Simulation summary

compound; symmetry; functional; remark; bulk over shear modulus; longitudinal sound speed [km/s]; transverse sound speed [km/s]; mean sound speed [km/s]; Debye temperature [K]; minimum lattice thermal conductivity [W/(m K)]
triclinic C16H24Cl2N2O4; P-1, #2; r²SCAN+rVV10; -; 1.87; 4.44; 2.48; 2.76; 405; 1.3
cubic TiYBa2O6; Fm-3m, #225; r²SCAN; metallic, and in good metals electrons carry most of the heat; 1.94; 6.41; 3.54; 3.95; 479; 1.2
Fe4CoGa2; R-3m; r²SCAN; metallic, and in good metals electrons carry most of the heat; 2.27; 5.32; 2.80; 3.14; 406; 1.2
orthorhombic MnCrHf; Imma, #74; r²SCAN; metallic, and in good metals electrons carry most of the heat; 1.20; 4.52; 2.84; 3.13; 370; 0.90
tetragonal ordered YIn0.5Ga0.5; P4/mmm, #123; r²SCAN; metallic, and in good metals electrons carry most of the heat; 2.19; 4.13; 2.20; 2.45; 252; 0.56
orthorhombic CuLaBaSe3; Cmcm, #63; r²SCAN+rVV10; -; 2.45; 3.54; 1.82; 2.04; 201; 0.44
trigonal Y2GeCl2; P-3m1, #164; r²SCAN+rVV10; -; 1.57; 3.83; 2.25; 2.49; 250; 0.53
ErPt2; Fd-3m; r²SCAN; metallic, and in good metals electrons carry most of the heat; 2.27; 4.18; 2.20; 2.46; 278; 0.69
InPF6; R-3m; r²SCAN; -; 2.74; 2.69; 1.33; 1.50; 181; 0.49
YAsTe; Pnma; r²SCAN+rVV10; -; 1.49; 4.59; 2.74; 3.03; 308; 0.65
hexagonal AlNi3YB; P6/mmm, #191; r²SCAN; metallic, and in good metals electrons carry most of the heat; 2.17; 6.23; 3.33; 3.72; 472; 1.3
LaNiRuB2; I-4m2; r²SCAN; metallic, and in good metals electrons carry most of the heat; 1.74; 5.65; 3.22; 3.58; 438; 1.1
aragonite-type praseodymium borate; -; r²SCAN; -; 2.12; 5.97; 3.21; 3.58; 466; 1.3
CaMoO3; P-1; r²SCAN+U; -; 2.12; 7.52; 4.04; 4.51; 586; 1.7
CuBSeS; Cc; r²SCAN; -; 1.80; 6.17; 3.48; 3.88; 464; 1.2
K2Cr4O13; Pc; r²SCAN; -; 1.92; 3.17; 1.76; 1.96; 232; 0.59
monoclinic gadolinium molybdate; -; r²SCAN; -; 2.58; 4.52; 2.28; 2.56; 318; 0.88
EuC2; I4/mmm; r²SCAN; -; 1.92; 4.10; 2.27; 2.53; 295; 0.74
Cr3Ge; Pm-3n; r²SCAN; metallic, and in good metals electrons carry most of the heat; 0.70; 5.37; 3.76; 4.08; 520; 1.3
orthorhombic Mg7SiN6; Ibam, #72; r²SCAN; -; 1.44; 9.19; 5.52; 6.10; 809; 2.2
monoclinic PtLa2CaO6; P2_1/c, #14; r²SCAN; -; 2.61; 5.59; 2.81; 3.16; 392; 1.1
Ca2LaBiN; P4/mmm; r²SCAN+rVV10; metallic, and in good metals electrons carry most of the heat; 1.53; 4.53; 2.68; 2.97; 305; 0.65
tetragonal Pd4CaSb2; P4_2/mnm, #136; r²SCAN; metallic, and in good metals electrons carry most of the heat; 3.57; 4.21; 1.90; 2.15; 237; 0.61
fresnoite-type VBa2Si2O8; -; r²SCAN+U; -; 2.03; 5.77; 3.14; 3.50; 427; 1.1
rhombohedral InNi2La4B6; R-3m, #166; r²SCAN; metallic, and in good metals electrons carry most of the heat; 1.23; 5.16; 3.22; 3.55; 421; 1.0
hexagonal GdCsS2; P6_3/mmc, #194; r²SCAN+rVV10; -; 1.71; 4.03; 2.31; 2.57; 248; 0.51
hexagonal Zn6Au3Ca2; P-62m, #189; r²SCAN; metallic, and in good metals electrons carry most of the heat; 3.57; 3.38; 1.53; 1.72; 191; 0.50
tetragonal Cu4IrY5; P4/mmm, #123; r²SCAN; metallic, and in good metals electrons carry most of the heat; 2.42; 4.22; 2.18; 2.44; 264; 0.63
tetragonal AlPt4Pd4; I4/mmm, #139; r²SCAN; metallic, and in good metals electrons carry most of the heat; 3.46; 4.50; 2.06; 2.32; 281; 0.79
tetragonal Pd5ScSe; P4/mmm, #123; r²SCAN; metallic, and in good metals electrons carry most of the heat; 2.99; 4.66; 2.24; 2.52; 295; 0.79
tetragonal Sn2RhNiLa; P4/nmm, #129; r²SCAN; metallic, and in good metals electrons carry most of the heat; 2.32; 4.50; 2.35; 2.63; 284; 0.68
NiGa4Al; I4/mcm; r²SCAN; metallic, and in good metals electrons carry most of the heat; 1.65; 5.21; 3.02; 3.35; 399; 1.0